Computed values

Cadmium impurity atoms dissolved in dimolybdenum carbide [Pbcn, no. 60] (Δμ_i ≤ 0 and vacancy E_f ≥ 0 as the only bounds on the rich limits, no limits from other compounds) was studied in optB86b-vdW on r2SCAN geometries (remark: not checked against measurements), where its Q_int (equilibrium, Mo-rich, from the most stable site) equals 5.13 eV and its Q_int (equilibrium, C-rich, from the most stable site) equals 5.41 eV.
Within PBEsol on r2SCAN geometries, zinc impurity atoms dissolved in tungsten [Pm-3n, no. 223] (remark: the same calculation in r2SCAN missed its lab check) is found to have an activation energy for interstitial diffusion at equilibrium, referenced to the most stable site of 6.01 eV.
Tin impurity atoms dissolved in hafnium carbide [Fm-3m, no. 225] (Δμ_i ≤ 0 and vacancy E_f ≥ 0 as the only bounds on the rich limits, no limits from other compounds) was studied in PBEsol on r2SCAN geometries (remark: not checked against measurements), where its Q_int (equilibrium, Hf-rich, from the most stable site) equals 8.33 eV and its Q_int (equilibrium, C-rich, from the most stable site) equals 9.54 eV.
Within DFT-r2SCAN, dissolved In in NbC [Fm-3m] (rich limits set by the pure elements or spontaneous vacancies, ignoring other compounds) (remark: not checked against measurements; this route is in doubt) is found to have a Q_int (equilibrium, Nb-rich, from the most stable site) of 10.80 eV and a Q_int (equilibrium, C-rich, from the most stable site) of 10.87 eV.